First-principles data

When a substitutional Al impurity at the Ti site in antiferrodistortive STO (charge 0, spin 1/2, about C1 symmetry, nucleus: Sr with 12 O at 2.65 to 2.86 Å, 2.79 Å from the atom with the most spin, mean of 2 alike) is calculated with PBEsol on HSE06 geometries (remark: this charge is never the stable one; some of the distortion may be the host's own; the isotropic part lacks core polarization), the isotropic ⁸⁷Sr hyperfine coupling constant is 2.17 MHz and the axial part (A∥ − A$_{iso}$)/2 of the ⁸⁷Sr hyperfine interaction is -0.11 MHz.